Relaxed structures from a DFT study of the reaction N-GaMe2* + N2H4 → N-GaMe(NHNH2)* + CH4 (co-reactant's ligand exchange; following N-H* + GaMe3 → N-GaMe2* + CH4; the grafted Ga is bonded to one N and one NH2 of the surface) on β-Si3N4(0001) with 6.0 NH2 and 6.0 NH per nm²

They can include metastable forms, forms that only their symmetry keeps from distorting, and reference structures, such as a clean host or a free molecule. Many lattices were held, and may come from another functional. Learned potentials proposed many of the starting structures, and made any amorphous part.

A slab (2 C, 1 Ga, 50 H, 69 N and 45 Si atoms), relaxed in r2SCAN+rVV10 with the first 60 atoms held:
167
Lattice="13.1581 0 0 -6.5791 11.3953 0 0 0 25" pbc="T T F"
H 10.907 0.976 6
H 6.859 1.361 6
H 1.971 1.461 6
H 4.328 4.775 6
H 0.28 5.159 6
H 8.55 5.26 6
H -2.251 8.573 6
H 6.859 8.958 6
H 1.971 9.058 6
H 4.546 1.866 6.36
H -0.657 2.727 6.36
H 9.269 3.005 6.359
H -2.033 5.664 6.36
H 5.922 6.525 6.36
H 2.689 6.803 6.359
H 4.546 9.463 6.36
H -0.657 10.323 6.36
H -3.89 10.602 6.359
N 8.772 0 7.197
Si 10.487 0.212 7.197
Si 7.731 1.379 7.197
Si 1.52 2.207 7.197
N -0.203 2.392 7.197
N 4.609 2.426 7.197
N 8.752 2.779 7.197
N 2.193 3.798 7.197
Si 3.908 4.011 7.197
Si 1.152 5.177 7.197
Si 8.099 6.006 7.197
N -1.97 6.225 7.197
N 6.376 6.191 7.197
N 2.173 6.577 7.197
N -4.386 7.597 7.197
Si -2.672 7.809 7.197
Si 7.731 8.975 7.197
Si 1.52 9.804 7.197
N -0.203 9.989 7.197
N 4.609 10.023 7.197
N -4.406 10.375 7.197
N 4.386 0 8.649
N 10.985 1.02 8.649
N 1.97 1.372 8.649
N 6.783 1.406 8.649
Si 5.059 1.591 8.649
Si -1.152 2.42 8.649
Si 9.251 3.586 8.649
N -2.193 3.799 8.649
N 4.406 4.818 8.649
N 0.203 5.205 8.649
N 8.549 5.171 8.649
Si -1.52 5.389 8.649
Si 5.427 6.218 8.649
Si 2.672 7.384 8.649
N 4.386 7.597 8.649
N -2.173 8.617 8.649
N 1.97 8.969 8.649
N 6.782 9.003 8.649
Si 5.059 9.188 8.649
Si -1.152 10.017 8.649
Si -3.908 11.183 8.649
N 8.772 0 10.132
Si 10.493 0.2 10.1
Si 7.737 1.389 10.102
Si 1.506 2.208 10.101
N -0.219 2.392 10.093
N 4.616 2.413 10.094
N 8.759 2.791 10.093
N 2.191 3.799 10.133
Si 3.913 3.999 10.102
Si 1.157 5.191 10.106
Si 8.084 6.006 10.101
N -1.961 6.211 10.093
N 6.36 6.19 10.093
N 2.181 6.591 10.093
N -4.386 7.597 10.132
Si -2.664 7.797 10.101
Si 7.739 8.988 10.101
Si 1.506 9.804 10.102
N -0.219 9.988 10.094
N 4.617 10.011 10.093
N -4.398 10.389 10.094
N 4.386 0.001 11.646
N 10.991 1.002 11.555
N 1.948 1.375 11.556
N 6.794 1.421 11.556
Si 5.074 1.589 11.556
Si -1.164 2.408 11.552
Si 9.244 3.6 11.554
N 10.964 3.797 11.645
N 4.413 4.799 11.555
N 0.218 5.226 11.564
N 8.527 5.173 11.555
Si -1.503 5.383 11.552
Si 5.414 6.206 11.553
Si 2.67 7.399 11.553
N 4.388 7.598 11.641
N -2.166 8.598 11.555
N 1.952 8.972 11.556
N 6.794 9.02 11.555
Si 5.075 9.184 11.554
Si -1.163 10.007 11.555
Si -3.912 11.199 11.555
N -0.157 2.43 12.933
N 4.56 2.452 12.938
N 8.756 2.722 12.936
N -2.051 6.239 12.929
N 6.42 6.223 12.935
N 2.193 6.518 12.932
N -0.158 10.02 12.936
N 4.559 10.047 12.937
N -4.398 10.314 12.933
Si 10.475 0.225 13.016
Si 7.722 1.362 13.019
Si 1.539 2.211 13.02
Si 3.899 4.027 13.022
Si 1.153 5.166 13.038
Si 8.111 6.009 13.015
Si -2.689 7.825 13.015
Si 7.721 8.96 13.017
Si 1.536 9.804 13.018
N 8.771 -0.001 13.184
N 2.195 3.797 13.192
N 8.767 7.597 13.182
H 4.139 1.819 13.62
H 9.515 2.675 13.618
H -0.508 3.104 13.612
H -2.528 5.608 13.579
H 2.952 6.478 13.614
H 6.082 6.906 13.614
H 4.133 9.412 13.615
H -3.637 10.264 13.613
H -0.496 10.7 13.619
H -0.651 5.831 14.246
N 10.928 1.127 14.424
N 6.721 1.295 14.425
N 2.081 1.351 14.413
N 4.351 4.938 14.416
N 0.147 5.219 14.427
N 8.678 5.172 14.42
N -2.237 8.718 14.422
N 6.719 8.894 14.423
N 2.092 8.963 14.422
H 1.789 0.386 14.499
H 11.918 1.304 14.54
H 8.363 4.22 14.547
H 5.332 5.149 14.54
H 1.781 8.007 14.534
H -1.253 8.92 14.544
H 6.043 9.635 14.549
H 6.046 2.037 14.553
H 10.515 0.78 15.28
H 7.213 1.085 15.283
H 2 1.846 15.29
H 3.913 4.661 15.283
H 8.611 5.705 15.278
H -2.653 8.378 15.28
H 7.214 8.69 15.282
H 2.005 9.486 15.284
H 2.516 3.534 16.219
Ga 0.266 4.799 16.201
H -2.185 4.919 16.842
C 1.787 3.838 16.971
H -1.431 6.498 17.043
C -1.29 5.426 17.215
H 1.45 2.95 17.514
H 2.292 4.481 17.699
H -1.212 5.253 18.29

A slab (2 C, 1 Ga, 50 H, 69 N and 45 Si atoms), relaxed in r2SCAN+rVV10 with the first 60 atoms held:
167
Lattice="13.1581 0 0 -6.5791 11.3953 0 0 0 25" pbc="T T F"
H 10.907 0.976 6
H 6.859 1.361 6
H 1.971 1.461 6
H 4.328 4.775 6
H 0.28 5.159 6
H 8.55 5.26 6
H -2.251 8.573 6
H 6.859 8.958 6
H 1.971 9.058 6
H 4.546 1.866 6.36
H -0.657 2.727 6.36
H 9.269 3.005 6.359
H -2.033 5.664 6.36
H 5.922 6.525 6.36
H 2.689 6.803 6.359
H 4.546 9.463 6.36
H -0.657 10.323 6.36
H -3.89 10.602 6.359
N 8.772 0 7.197
Si 10.487 0.212 7.197
Si 7.731 1.379 7.197
Si 1.52 2.207 7.197
N -0.203 2.392 7.197
N 4.609 2.426 7.197
N 8.752 2.779 7.197
N 2.193 3.798 7.197
Si 3.908 4.011 7.197
Si 1.152 5.177 7.197
Si 8.099 6.006 7.197
N -1.97 6.225 7.197
N 6.376 6.191 7.197
N 2.173 6.577 7.197
N -4.386 7.597 7.197
Si -2.672 7.809 7.197
Si 7.731 8.975 7.197
Si 1.52 9.804 7.197
N -0.203 9.989 7.197
N 4.609 10.023 7.197
N -4.406 10.375 7.197
N 4.386 0 8.649
N 10.985 1.02 8.649
N 1.97 1.372 8.649
N 6.783 1.406 8.649
Si 5.059 1.591 8.649
Si -1.152 2.42 8.649
Si 9.251 3.586 8.649
N -2.193 3.799 8.649
N 4.406 4.818 8.649
N 0.203 5.205 8.649
N 8.549 5.171 8.649
Si -1.52 5.389 8.649
Si 5.427 6.218 8.649
Si 2.672 7.384 8.649
N 4.386 7.597 8.649
N -2.173 8.617 8.649
N 1.97 8.969 8.649
N 6.782 9.003 8.649
Si 5.059 9.188 8.649
Si -1.152 10.017 8.649
Si -3.908 11.183 8.649
Si 10.492 0.2 10.102
Si 7.739 1.389 10.102
Si 1.505 2.208 10.101
N -0.219 2.392 10.094
N 4.617 2.413 10.093
N 8.76 2.791 10.094
N 2.193 3.799 10.131
Si 3.914 3.998 10.101
Si 1.159 5.19 10.101
Si 8.086 6.006 10.102
N -1.962 6.211 10.094
N 6.361 6.19 10.093
N 2.181 6.591 10.093
N -4.386 7.597 10.132
Si -2.664 7.797 10.102
Si 7.739 8.987 10.101
Si 1.505 9.802 10.107
N -0.219 9.989 10.093
N 4.617 10.01 10.093
N -4.399 10.389 10.093
N 2.193 11.393 10.134
N 4.384 0.001 11.641
N 10.992 0.999 11.557
N 1.949 1.374 11.555
N 6.796 1.422 11.555
Si 5.076 1.586 11.553
Si -1.164 2.408 11.555
Si 9.245 3.6 11.556
N 10.964 3.797 11.646
N 4.415 4.798 11.555
N 0.215 5.22 11.555
N 8.531 5.174 11.556
Si -1.505 5.384 11.555
Si 5.418 6.205 11.554
Si 2.669 7.402 11.552
N 4.388 7.596 11.645
N -2.167 8.6 11.555
N 1.944 8.971 11.565
N 6.795 9.017 11.556
Si 5.075 9.183 11.552
Si -1.164 10.008 11.553
Si -3.912 11.198 11.554
N -0.155 2.429 12.933
N 4.559 2.448 12.934
N 8.755 2.722 12.938
N -2.019 6.249 12.936
N 6.423 6.221 12.936
N 2.202 6.498 12.928
N -0.163 10.035 12.933
N 4.552 10.043 12.933
N -4.401 10.32 12.936
Si 10.473 0.226 13.021
Si 7.72 1.362 13.022
Si 1.537 2.206 13.017
Si 3.899 4.02 13.015
Si 1.147 5.154 13.015
Si 8.118 6.007 13.019
Si -2.679 7.823 13.018
Si 7.726 8.959 13.016
Si 1.527 9.81 13.04
N 8.771 0.002 13.193
N 2.195 3.793 13.183
N -4.385 7.597 13.184
H 4.137 1.814 13.615
H 9.513 2.677 13.62
H -0.492 3.113 13.612
H -2.438 5.616 13.619
H 2.988 6.399 13.576
H 6.085 6.902 13.618
H 4.146 9.402 13.612
H -3.639 10.269 13.615
H -0.508 10.712 13.615
H 1.858 7.913 14.245
N 10.948 1.125 14.415
N 6.705 1.302 14.417
N 2.095 1.371 14.423
N 4.339 4.931 14.418
N 0.146 5.1 14.421
N 8.677 5.173 14.424
N -2.23 8.725 14.422
N 1.982 8.91 14.43
N 6.719 8.9 14.425
H 1.792 0.414 14.547
H 11.93 1.354 14.499
H 6.032 2.047 14.537
H 5.319 5.142 14.547
H -0.521 5.85 14.545
H -1.246 8.931 14.539
H 6.071 9.669 14.543
H 8.369 4.219 14.554
H 10.562 0.805 15.292
H 7.166 1.067 15.285
H 2.024 1.9 15.283
H 3.908 4.619 15.279
H 0.639 4.896 15.28
H 8.613 5.705 15.283
H -2.644 8.39 15.283
H 7.228 8.716 15.28
H 8.84 0.402 16.219
Ga 2.283 9.217 16.205
H 2.18 6.712 16.679
C 2.327 11.015 16.977
C 2.551 7.574 17.239
H 3.619 7.419 17.42
H 3.237 11.17 17.565
H 1.482 11.133 17.664
H 2.055 7.608 18.211

A slab (2 C, 1 Ga, 50 H, 69 N and 45 Si atoms), relaxed in r2SCAN+rVV10 with the first 60 atoms held:
167
Lattice="13.1581 0 0 -6.5791 11.3953 0 0 0 25" pbc="T T F"
H 10.907 0.976 6
H 6.859 1.361 6
H 1.971 1.461 6
H 4.328 4.775 6
H 0.28 5.159 6
H 8.55 5.26 6
H -2.251 8.573 6
H 6.859 8.958 6
H 1.971 9.058 6
H 4.546 1.866 6.36
H -0.657 2.727 6.36
H 9.268 3.005 6.359
H -2.033 5.664 6.36
H 5.922 6.525 6.36
H 2.69 6.803 6.359
H 4.546 9.463 6.36
H -0.657 10.323 6.36
H -3.89 10.602 6.359
N 8.772 0 7.197
Si 10.487 0.212 7.197
Si 7.731 1.378 7.197
Si 1.52 2.207 7.197
N -0.203 2.392 7.197
N 4.609 2.426 7.197
N 8.752 2.779 7.197
N 2.193 3.798 7.197
Si 3.908 4.011 7.197
Si 1.152 5.177 7.197
Si 8.099 6.006 7.197
N -1.97 6.225 7.197
N 6.376 6.19 7.197
N 2.173 6.577 7.197
N -4.386 7.597 7.197
Si -2.672 7.809 7.197
Si 7.731 8.975 7.197
Si 1.52 9.804 7.197
N -0.203 9.989 7.197
N 4.609 10.023 7.197
N -4.406 10.375 7.197
N 4.386 0 8.649
N 10.985 1.02 8.649
N 1.97 1.372 8.649
N 6.782 1.406 8.649
Si 5.059 1.591 8.649
Si -1.152 2.42 8.649
Si 9.251 3.586 8.649
N -2.193 3.798 8.649
N 4.406 4.818 8.649
N 0.203 5.205 8.649
N 8.549 5.171 8.649
Si -1.52 5.39 8.649
Si 5.427 6.218 8.649
Si 2.672 7.384 8.649
N 4.386 7.597 8.649
N -2.173 8.617 8.649
N 1.97 8.969 8.649
N 6.782 9.003 8.649
Si 5.059 9.188 8.649
Si -1.152 10.017 8.649
Si -3.908 11.183 8.649
Si 10.492 0.2 10.102
Si 7.738 1.389 10.102
Si 1.505 2.208 10.102
N -0.22 2.392 10.094
N 4.617 2.413 10.094
N 8.76 2.791 10.094
N 2.193 3.799 10.132
Si 3.914 3.998 10.101
Si 1.159 5.19 10.101
Si 8.086 6.006 10.102
N -1.962 6.211 10.094
N 6.361 6.19 10.094
N 2.181 6.591 10.093
N -4.386 7.597 10.132
Si -2.664 7.798 10.102
Si 7.738 8.987 10.101
Si 1.505 9.802 10.107
N -0.219 9.988 10.093
N 4.617 10.01 10.094
N -4.4 10.389 10.093
N 2.193 11.393 10.133
N 4.383 0.001 11.641
N 10.992 0.999 11.557
N 1.949 1.374 11.555
N 6.796 1.422 11.555
Si 5.076 1.585 11.553
Si -1.164 2.407 11.556
Si 9.245 3.6 11.556
N 10.964 3.797 11.647
N 4.415 4.799 11.555
N 0.215 5.22 11.556
N 8.53 5.174 11.556
Si -1.506 5.384 11.555
Si 5.418 6.206 11.554
Si 2.668 7.403 11.552
N 4.388 7.597 11.646
N -2.168 8.6 11.556
N 1.944 8.971 11.566
N 6.795 9.017 11.556
Si 5.076 9.183 11.553
Si -1.165 10.008 11.553
Si -3.913 11.198 11.554
N -0.155 2.428 12.934
N 4.56 2.447 12.935
N 8.754 2.723 12.938
N -2.019 6.249 12.936
N 6.423 6.221 12.937
N 2.202 6.498 12.928
N -0.164 10.035 12.932
N 4.554 10.046 12.934
N -4.401 10.32 12.937
Si 10.473 0.228 13.021
Si 7.721 1.362 13.022
Si 1.537 2.206 13.018
Si 3.899 4.019 13.015
Si 1.147 5.153 13.015
Si 8.117 6.007 13.02
Si -2.68 7.823 13.018
Si 7.726 8.959 13.017
Si 1.527 9.811 13.04
N 8.771 0.002 13.192
N 2.196 3.793 13.182
N -4.385 7.597 13.184
H 4.138 1.813 13.615
H 9.513 2.677 13.619
H -0.493 3.109 13.616
H -2.438 5.616 13.619
H 2.985 6.404 13.58
H 6.083 6.901 13.619
H 4.15 9.404 13.614
H -3.64 10.27 13.615
H -0.511 10.708 13.616
H 1.839 7.914 14.242
N 10.939 1.129 14.416
N 6.708 1.3 14.418
N 2.097 1.371 14.424
N 4.34 4.926 14.422
N 0.149 5.102 14.424
N 8.677 5.173 14.425
N -2.232 8.725 14.423
N 1.977 8.909 14.429
N 6.719 8.9 14.425
H 1.792 0.415 14.549
H 11.92 1.353 14.518
H 6.037 2.045 14.546
H 5.324 5.129 14.547
H -0.519 5.853 14.54
H -1.247 8.926 14.545
H 6.075 9.671 14.548
H 8.37 4.219 14.556
H 10.529 0.823 15.287
H 7.17 1.055 15.283
H 2.021 1.901 15.282
H 3.923 4.583 15.279
H 0.657 4.927 15.282
H 8.617 5.706 15.283
H -2.651 8.393 15.282
H 7.225 8.706 15.28
Ga 2.303 9.19 16.204
H 8.813 0.377 16.304
H 3.026 6.787 16.593
C 2.468 10.969 17.004
C 2.473 7.509 17.201
H 1.48 7.089 17.394
H 3.484 11.122 17.381
H 1.797 11.05 17.864
H 2.98 7.628 18.161

A slab (2 C, 1 Ga, 54 H, 71 N and 45 Si atoms), relaxed in r2SCAN+rVV10 with the first 60 atoms held:
173
Lattice="13.1581 0 0 -6.5791 11.3953 0 0 0 25" pbc="T T F"
H 10.907 0.976 6
H 6.859 1.361 6
H 1.971 1.461 6
H 4.328 4.775 6
H 0.28 5.159 6
H 8.55 5.26 6
H -2.251 8.573 6
H 6.859 8.958 6
H 1.971 9.058 6
H 4.546 1.866 6.36
H -0.657 2.727 6.36
H 9.269 3.005 6.359
H -2.033 5.664 6.36
H 5.922 6.525 6.36
H 2.689 6.803 6.359
H 4.546 9.463 6.36
H -0.657 10.323 6.36
H -3.89 10.602 6.359
N 8.772 0 7.197
Si 10.487 0.212 7.197
Si 7.731 1.379 7.197
Si 1.52 2.207 7.197
N -0.203 2.392 7.197
N 4.609 2.426 7.197
N 8.752 2.779 7.197
N 2.193 3.798 7.197
Si 3.908 4.011 7.197
Si 1.152 5.177 7.197
Si 8.099 6.006 7.197
N -1.97 6.225 7.197
N 6.376 6.191 7.197
N 2.173 6.577 7.197
N -4.386 7.597 7.197
Si -2.672 7.809 7.197
Si 7.731 8.975 7.197
Si 1.52 9.804 7.197
N -0.203 9.989 7.197
N 4.609 10.023 7.197
N -4.406 10.375 7.197
N 4.386 0 8.649
N 10.985 1.02 8.649
N 1.97 1.372 8.649
N 6.783 1.406 8.649
Si 5.059 1.591 8.649
Si -1.152 2.42 8.649
Si 9.251 3.586 8.649
N -2.193 3.799 8.649
N 4.406 4.818 8.649
N 0.203 5.205 8.649
N 8.549 5.171 8.649
Si -1.52 5.389 8.649
Si 5.427 6.218 8.649
Si 2.672 7.384 8.649
N 4.386 7.597 8.649
N -2.173 8.617 8.649
N 1.97 8.969 8.649
N 6.782 9.003 8.649
Si 5.059 9.188 8.649
Si -1.152 10.017 8.649
Si -3.908 11.183 8.649
Si 10.497 0.194 10.099
Si 7.744 1.387 10.094
Si 1.505 2.212 10.097
N -0.217 2.394 10.089
N 4.616 2.415 10.085
N 8.753 2.795 10.09
N 2.196 3.801 10.127
Si 3.915 4.001 10.101
Si 1.163 5.192 10.1
Si 8.085 6.008 10.1
N -1.962 6.21 10.093
N 6.36 6.197 10.1
N 2.185 6.595 10.1
N -4.386 7.599 10.131
Si -2.664 7.795 10.1
Si 7.729 8.984 10.105
Si 1.511 9.806 10.102
N -0.215 9.981 10.088
N 4.626 10.004 10.12
N -4.406 10.387 10.094
N 2.195 11.393 10.117
N 10.973 1.012 11.536
N 1.953 1.378 11.549
N 6.795 1.411 11.54
Si 5.081 1.57 11.527
Si -1.171 2.401 11.545
Si -1.499 5.369 11.546
Si -1.157 10.003 11.544
Si -3.907 11.208 11.54
Si 9.239 3.599 11.552
N 10.96 3.792 11.634
N 4.416 4.801 11.558
N 0.22 5.219 11.552
N 8.531 5.178 11.553
Si 5.41 6.219 11.558
Si 2.674 7.412 11.561
N -2.153 8.588 11.56
N 1.958 8.983 11.562
N 6.803 9.006 11.581
Si 5.068 9.219 11.634
N -2.192 11.385 11.62
N 4.389 7.61 11.665
N -0.154 2.429 12.916
N 4.553 2.416 12.898
N 8.73 2.748 12.939
N -2.011 6.214 12.936
N 6.427 6.223 12.939
N 2.162 6.539 12.941
N -0.16 10.043 12.927
N -4.379 10.335 12.934
Si 10.495 0.226 13.015
Si 7.724 1.369 13.003
Si 1.533 2.216 13.007
Si 3.906 3.986 13.002
Si 1.151 5.163 13.014
Si 8.12 5.997 13.019
Si -2.651 7.79 13.01
Si 7.788 8.958 12.99
Si 1.541 9.825 13.021
N 4.633 10.079 13.042
N 8.779 0.013 13.156
N 2.2 3.804 13.16
N -4.358 7.579 13.163
H 4.149 1.79 13.593
H 9.525 2.631 13.581
H -0.495 3.108 13.599
H -2.447 5.576 13.602
H -3.655 10.36 13.649
H -0.48 10.756 13.586
H 2.882 6.562 13.658
H 5.946 6.606 13.747
N 10.844 1.293 14.335
N 6.712 1.282 14.411
N 2.088 1.426 14.438
N 0.158 5.073 14.426
N 8.665 5.181 14.435
H -1.17 8.935 14.37
H 11.824 1.48 14.495
H 6.057 2.042 14.544
N 4.413 4.737 14.455
N -2.136 8.619 14.453
N 2.01 9.025 14.471
H 8.417 4.208 14.557
H -0.521 5.808 14.566
H 1.717 8.069 14.613
N 6.941 9.066 14.557
H 1.754 0.504 14.688
H 5.397 4.804 14.667
Ga 4.871 9.353 14.829
H 4.136 6.785 15.04
H 7.154 8.237 15.106
H 7.37 9.841 15.072
H 10.419 0.988 15.201
H 7.226 1.097 15.265
H 2.055 2.025 15.255
H 3.872 4.533 15.283
H 0.655 4.853 15.279
H 8.644 5.699 15.302
H -2.202 7.991 15.25
H 1.885 9.576 15.31
H 3.742 0.534 15.581
C 4.459 7.61 15.664
H -3.581 9.571 15.784
H 5.332 7.256 16.234
H 12.21 0.043 16.291
N -3.886 10.407 16.288
H -1.899 10.788 16.259
H 3.672 7.812 16.399
C 4.956 10.585 16.4
N -2.763 11.311 16.386
H 3.981 10.965 16.726
H 5.332 9.965 17.223
H -4.131 10.139 17.235

A slab (2 C, 1 Ga, 54 H, 71 N and 45 Si atoms), relaxed in r2SCAN+rVV10 with the first 60 atoms held:
173
Lattice="13.1581 0 0 -6.5791 11.3953 0 0 0 25" pbc="T T F"
H 10.907 0.976 6
H 6.859 1.361 6
H 1.971 1.461 6
H 4.328 4.775 6
H 0.28 5.159 6
H 8.55 5.26 6
H -2.251 8.573 6
H 6.859 8.958 6
H 1.971 9.058 6
H 4.546 1.866 6.36
H -0.657 2.727 6.36
H 9.269 3.005 6.359
H -2.033 5.664 6.36
H 5.922 6.525 6.36
H 2.689 6.803 6.359
H 4.546 9.463 6.36
H -0.657 10.323 6.36
H -3.89 10.602 6.359
N 8.772 0 7.197
Si 10.487 0.212 7.197
Si 7.731 1.379 7.197
Si 1.52 2.207 7.197
N -0.203 2.392 7.197
N 4.609 2.426 7.197
N 8.752 2.779 7.197
N 2.193 3.798 7.197
Si 3.908 4.011 7.197
Si 1.152 5.177 7.197
Si 8.099 6.006 7.197
N -1.97 6.225 7.197
N 6.376 6.191 7.197
N 2.173 6.577 7.197
N -4.386 7.597 7.197
Si -2.672 7.809 7.197
Si 7.731 8.975 7.197
Si 1.52 9.804 7.197
N -0.203 9.989 7.197
N 4.609 10.023 7.197
N -4.406 10.375 7.197
N 4.386 0 8.649
N 10.985 1.02 8.649
N 1.97 1.372 8.649
N 6.783 1.406 8.649
Si 5.059 1.591 8.649
Si -1.152 2.42 8.649
Si 9.251 3.586 8.649
N -2.193 3.799 8.649
N 4.406 4.818 8.649
N 0.203 5.205 8.649
N 8.549 5.171 8.649
Si -1.52 5.389 8.649
Si 5.427 6.218 8.649
Si 2.672 7.384 8.649
N 4.386 7.597 8.649
N -2.173 8.617 8.649
N 1.97 8.969 8.649
N 6.782 9.003 8.649
Si 5.059 9.188 8.649
Si -1.152 10.017 8.649
Si -3.908 11.183 8.649
Si 10.493 0.197 10.094
Si 7.739 1.389 10.102
Si 1.506 2.209 10.1
N -0.22 2.394 10.095
N 4.621 2.414 10.093
N 8.757 2.794 10.096
N 2.193 3.798 10.129
Si 3.915 3.998 10.1
Si 1.161 5.19 10.099
Si 8.087 6.009 10.1
N -1.961 6.214 10.093
N 6.364 6.183 10.091
N 2.176 6.593 10.094
N -4.385 7.599 10.131
Si -2.666 7.801 10.101
Si 7.733 8.987 10.111
Si 1.507 9.802 10.104
N -0.217 9.991 10.09
N 4.615 10.006 10.099
N -4.399 10.389 10.094
N 2.193 11.394 10.132
N 10.962 1.029 11.543
Si -1.17 2.415 11.55
Si 5.417 6.201 11.549
Si -1.161 10.015 11.547
N 4.387 0.008 11.641
N 1.945 1.375 11.555
N 6.801 1.426 11.561
Si 5.08 1.592 11.555
Si 9.246 3.606 11.551
N -2.195 3.805 11.649
N 4.415 4.794 11.555
N 0.215 5.215 11.553
N 8.535 5.179 11.556
Si -1.503 5.39 11.551
Si 2.672 7.402 11.556
N 4.388 7.579 11.622
N -2.161 8.603 11.554
N 1.952 8.974 11.561
N 6.798 9.008 11.57
Si 5.069 9.172 11.572
Si -3.91 11.199 11.553
N -0.172 2.428 12.946
N 4.559 2.453 12.937
N 8.751 2.726 12.936
N -2.02 6.247 12.934
N 6.423 6.216 12.935
N 2.172 6.524 12.934
N -0.153 10.043 12.92
N 4.543 10.022 12.921
N -4.384 10.317 12.931
Si 10.471 0.172 12.965
Si 7.723 1.361 13.029
Si 1.532 2.209 13.014
Si 3.894 4.027 13.017
Si 1.148 5.165 13.013
Si 8.117 6.018 13.014
Si -2.679 7.824 13.01
Si 7.72 8.971 13.046
Si 1.541 9.796 13.034
N 8.775 0.004 13.203
N 2.188 3.798 13.172
N -4.377 7.6 13.184
H 4.117 1.818 13.602
H -0.471 3.165 13.59
H -2.439 5.61 13.611
H 2.913 6.507 13.635
H 6.081 6.897 13.614
H -3.645 10.312 13.632
H -0.49 10.725 13.601
H 9.41 2.855 13.696
H 12.057 1.257 14.32
N 6.722 1.306 14.432
N 2.085 1.388 14.425
N 4.335 4.928 14.425
N 0.14 5.084 14.419
N 8.656 5.176 14.436
N -2.176 8.682 14.438
H -1.179 8.877 14.449
N 6.744 8.986 14.449
N 11.21 0.707 14.477
H 5.317 5.135 14.547
H -0.528 5.833 14.546
N 1.98 8.938 14.453
H 1.758 0.444 14.598
H 6.039 2.039 14.566
H 8.21 4.287 14.623
H 1.64 7.994 14.564
Ga 5.087 9.8 14.712
H 10.644 1.142 15.196
H 7.167 1.037 15.299
H 1.986 1.931 15.275
H 3.92 4.59 15.284
H 0.641 4.889 15.277
H 8.627 5.759 15.264
H -2.435 8.175 15.279
H 7.218 8.637 15.274
H 1.967 9.455 15.319
H 3.921 0.687 15.565
H -1.761 10.77 15.86
H -3.753 9.925 15.975
H -0.285 2.678 16.237
N 4.163 0.022 16.297
C 4.355 9.588 16.51
N -3.648 10.729 16.595
H 4.03 8.559 16.678
H 3.51 10.256 16.693
H 0.164 1.045 16.796
C -0.212 2.021 17.105
H 5.136 9.828 17.238
H -3.567 10.372 17.541
H 11.96 1.911 17.557
H 0.473 2.453 17.836
